HISS gives a Si dangling bond (backed by three Si, a model of the Pb1 centre) near the interface of Si(001)/SiO2 interface (0.6 Å into the Si from interface 2, total charge -1, reaction: Si-H → bare Si + H in a nearby bond) (remark: one path at one site in one model; more than one step, with one saddle converged; the same calculation in HSE06 missed its lab check) an energy of the transition state relative to the neutral passivated site alone and an electron at the conduction edge of Si of 3.10 eV.